Compound	System	Functional	Remark	Result
hexafluoroacetylacetone (enol) adsorbed on Si0.5Ge0.5(100), with OH on each dimer's Si and H on its Ge, on alternate sides of the row	adsorbed without dissociation, 0.82/nm²	r2SCAN+rVV10	one random arrangement of the alloy; at best metastable, as a reacted form is lower in r2SCAN+rVV10	Bader net charge on the adsorbed molecule or its fragments -0.01 e; vacuum-level change caused by the adsorbate -0.16 eV
RuCpEt(CO)2 adsorbed on hydroxylated anatase TiO2(001), with 4.7 terminal OH per nm²	adsorbed without dissociation, 0.78/nm²	r2SCAN+rVV10	the real surface's reconstruction is left out	Bader net charge on the adsorbed molecule or its fragments 0.02 e; vacuum-level change caused by the adsorbate -0.17 eV
HfCl<sub>4</sub> on hydroxylated α-Al<sub>2</sub>O<sub>3</sub>(0001) with 15.3 bridging OH per nm²	adsorbed without dissociation, 0.73/nm²	r2SCAN+rVV10	-	Bader net charge on the adsorbed molecule or its fragments -0.15 e; vacuum-level change caused by the adsorbate 2.00 eV
CO on dimer-reconstructed diamond(100) (2×1) with a single H on each dimer atom	adsorbed without dissociation, 0.99/nm²	r2SCAN+rVV10	-	Bader net charge on the adsorbed molecule or its fragments -0.01 e; vacuum-level change caused by the adsorbate 0.01 eV
CH<sub>3</sub>CHC(O)CHCHCHCH on Rh(111)	-	rev-vdW-DF2	-	net adsorbate charge (Bader partitioning of the electron density) -0.66 e; work function change upon adsorption at one adsorbate per 1.01 nm² -0.88 eV; highest harmonic vibrational frequency of the adsorbate 3036 cm-1
Ir(CH3C(O)CC(CH3)O)(CO)2 adsorbed on Ir(111) precovered with 5.0 O per nm²	simulation cell of 1.61 nm² in the surface plane	rev-vdW-DF2	-	net adsorbate charge (Bader partitioning of the electron density) -0.24 e; work function change upon adsorption, ΔΦ -1.03 eV; highest harmonic vibrational frequency of the adsorbate 3079 cm-1
SiBr<sub>4</sub> over Ru(0001) partly covered by a (2×2) O adlayer of one-quarter monolayer in hcp threefold hollows	adsorbed without dissociation, 0.99/nm²	r2SCAN+rVV10	at best metastable, as a reacted form is lower in r2SCAN+rVV10	Bader net charge on the adsorbed molecule or its fragments 0.34 e; adsorption-induced work function change -0.26 eV
adsorbed AlHCl on Al-terminated RuAl(100)	-	rev-vdW-DF2	-	net adsorbate charge (Bader partitioning of the electron density) -1.06 e; work function change upon adsorption at one adsorbate per 1.07 nm² 0.61 eV; highest harmonic vibrational frequency of the adsorbate 1307 cm-1
CuCl adsorbed on Al-terminated θ-CuAl2(001) precovered with 15.7 Al per nm²	simulation cell of 1.46 nm² in the surface plane	rev-vdW-DF2	the surface itself rearranges; an adsorbed state may be short-lived; it may split as it lands	net adsorbate charge (Bader partitioning of the electron density) -1.93 e; work function change upon adsorption, ΔΦ 0.09 eV; highest harmonic vibrational frequency of the adsorbate 245 cm-1
adsorbed SiH<sub>2</sub>N(CH<sub>3</sub>)<sub>2</sub> on Si-terminated TaSi<sub>2</sub>(10-12)	-	rev-vdW-DF2	-	net adsorbate charge (Bader partitioning of the electron density) -0.43 e; work function change upon adsorption at one adsorbate per 1.53 nm² -0.61 eV; highest harmonic vibrational frequency of the adsorbate 3035 cm-1
bis(1-dimethylamino-2-methyl-2-propoxo)nickel adsorbed on bare Cu(111)	adsorbed without dissociation, 0.67/nm²	r2SCAN+rVV10	partly dissociated, with a bond stretched by over 18%	Bader net charge on the adsorbed molecule or its fragments -0.58 e; adsorption-induced work function change -1.51 eV
hexafluoroacetylacetone (enol) adsorbed on bare TiN(100)	adsorbed without dissociation, 0.86/nm²	r2SCAN+rVV10	at best metastable, as a reacted form is lower in r2SCAN+rVV10	Bader net charge on the adsorbed molecule or its fragments -1.39 e; adsorption-induced work function change 1.31 eV
CH3CH(CH2)CH3 adsorbed on Al/Rh-terminated RhAl(110)	-	rev-vdW-DF2	-	net adsorbate charge (Bader partitioning of the electron density) -0.20 e; work function change upon adsorption at one adsorbate per 1.01 nm² -0.39 eV; highest harmonic vibrational frequency of the adsorbate 3006 cm-1
O<sub>3</sub>/hydroxylated β-Ga<sub>2</sub>O<sub>3</sub>(010) with terminal and bridging OH coverages of 5.8 and 5.8 nm⁻² respectively	adsorbed without dissociation, 0.73/nm²	r2SCAN+rVV10	-	Bader net charge on the adsorbed molecule or its fragments -0.13 e; vacuum-level change caused by the adsorbate -0.09 eV
Nb(NtBu)(NEt2)3 adsorbed on α-cristobalite SiO2(101) with 4.9 single silanols per nm²	adsorbed without dissociation, 0.61/nm²	r2SCAN+rVV10	at best metastable, as a reacted form is lower in r2SCAN+rVV10	Bader net charge on the adsorbed molecule or its fragments 0.13 e; vacuum-level change caused by the adsorbate -0.57 eV
CH2CNC adsorbed on Co(0001)	-	rev-vdW-DF2	-	net adsorbate charge (Bader partitioning of the electron density) -0.97 e; work function change upon adsorption at one adsorbate per 0.85 nm² -0.06 eV; highest harmonic vibrational frequency of the adsorbate 3056 cm-1
N<sub>2</sub> on monoclinic HfO<sub>2</sub>(001) after fluorination to 7.6 bridging F per square nanometre	adsorbed without dissociation, 0.95/nm²	r2SCAN+rVV10	one of several forms of this termination; the surface is metastable, as it has a lower form	Bader net charge on the adsorbed molecule or its fragments 0.02 e; vacuum-level change caused by the adsorbate -0.28 eV
2,2,6,6-tetramethyl-3,5-heptanedione (enol) adsorbed on Si(100)-(2×1), with one OH and one H on each dimer, and every OH on the same side of the row	coverage 0.42 per nm², intact	r2SCAN+rVV10	-	Bader net charge on the adsorbed molecule or its fragments 0.02 e; vacuum-level change caused by the adsorbate -0.31 eV
1,3-dimethylimidazol-2-ylidene adsorbed on Mo(110), with half a layer of O in threefold hollows (2×1)	adsorbed without dissociation, 0.89/nm²	r2SCAN+rVV10	-	Bader net charge on the adsorbed molecule or its fragments 0.13 e; adsorption-induced work function change -1.72 eV
O<sub>2</sub> on bare hex-La<sub>2</sub>O<sub>3</sub>(0001)	adsorbed without dissociation, 0.83/nm²	r2SCAN+rVV10	-	Bader net charge on the adsorbed molecule or its fragments -0.02 e; vacuum-level change caused by the adsorbate -0.06 eV; absolute Hirshfeld spin moment of the adsorbate 1.97 μB
EtOH adsorbed on Ge(100)-(2×1), with one Cl on each dimer atom	coverage 0.78 per nm², intact	r2SCAN+rVV10	-	Bader net charge on the adsorbed molecule or its fragments -0.01 e; vacuum-level change caused by the adsorbate -0.45 eV
CCC adsorbed on Si-terminated ZrSi2(021) (axes c < a < b)	-	rev-vdW-DF2	-	net adsorbate charge (Bader partitioning of the electron density) -2.38 e; work function change upon adsorption at one adsorbate per 0.92 nm² 0.06 eV; highest harmonic vibrational frequency of the adsorbate 1777 cm-1
adsorbed MoO<sub>2</sub>(HBr)(NH<sub>2</sub>)Br on β-phase Mo<sub>2</sub>N(001) with a mixed Mo–N termination	-	rev-vdW-DF2	some starts fell apart, so it may be short-lived	net adsorbate charge (Bader partitioning of the electron density) -1.37 e; work function change upon adsorption at one adsorbate per 1.08 nm² -0.27 eV; highest harmonic vibrational frequency of the adsorbate 3447 cm-1
CH<sub>3</sub>CH<sub>2</sub>CHCH/PtSi(011), Si-terminated, axes b < a < c	-	rev-vdW-DF2	-	net adsorbate charge (Bader partitioning of the electron density) -0.64 e; work function change upon adsorption at one adsorbate per 1.58 nm² -0.36 eV; highest harmonic vibrational frequency of the adsorbate 3018 cm-1
HfI<sub>4</sub> on β-Si<sub>3</sub>N<sub>4</sub>(0001) with surface coverages of 6.0 NH<sub>2</sub>/nm² and 6.0 NH/nm²	adsorbed without dissociation, 0.67/nm²	r2SCAN+rVV10	-	Bader net charge on the adsorbed molecule or its fragments -0.09 e; vacuum-level change caused by the adsorbate 1.50 eV
CH<sub>3</sub>C(CH)CH<sub>3</sub> adsorbed on an aluminum-terminated γ-TiAl(110) slab	-	rev-vdW-DF2	-	net adsorbate charge (Bader partitioning of the electron density) -1.78 e; work function change upon adsorption at one adsorbate per 1.37 nm² -0.20 eV; highest harmonic vibrational frequency of the adsorbate 2992 cm-1
TiCpCl3 adsorbed on Si-terminated C54-TiSi2(111) precovered with 8.8 Cl per nm²	simulation cell of 1.36 nm² in the surface plane	rev-vdW-DF2	the surface itself rearranges; the layer rearranges into a lower form than its reference; the search may have missed a lower arrangement of the layer; may include a further rebuilding of the surface	net adsorbate charge (Bader partitioning of the electron density) 0.01 e; work function change upon adsorption, ΔΦ -0.33 eV; highest harmonic vibrational frequency of the adsorbate 3165 cm-1
AlCl3 adsorbed on hydroxylated monoclinic ZrO2(-111), with 2.3 terminal OH, 2.3 bridging OH and 2.3 H2O per nm²	coverage 0.75 per nm², intact	r2SCAN+rVV10	distant slab atoms move, so it may depend on the cell's size; a bond of the surface opens	Bader net charge on the adsorbed molecule or its fragments 0.09 e; vacuum-level change caused by the adsorbate 0.81 eV
atomic C adsorbed on Si-terminated NbSi2(10-12)	-	rev-vdW-DF2	-	net adsorbate charge (Bader partitioning of the electron density) -2.29 e; work function change upon adsorption at one adsorbate per 1.53 nm² -0.09 eV; highest harmonic vibrational frequency of the adsorbate 599 cm-1
CH3N adsorbed on Si-terminated Mo5Si3(110)	-	rev-vdW-DF2	-	net adsorbate charge (Bader partitioning of the electron density) -1.15 e; work function change upon adsorption at one adsorbate per 1.01 nm² -0.32 eV; highest harmonic vibrational frequency of the adsorbate 2985 cm-1
pyrrole adsorbed on 4H-SiC(0001), with one OH on each top Si atom	adsorbed without dissociation, 1.02/nm²	r2SCAN+rVV10	an idealized termination	Bader net charge on the adsorbed molecule or its fragments 0.03 e; vacuum-level change caused by the adsorbate 0.25 eV
AlMe2Cl adsorbed on W(110), with half a layer of O in threefold hollows (2×1)	adsorbed without dissociation, 0.88/nm²	r2SCAN+rVV10	at best metastable, as a reacted form is lower in r2SCAN+rVV10	Bader net charge on the adsorbed molecule or its fragments 0.20 e; adsorption-induced work function change -0.28 eV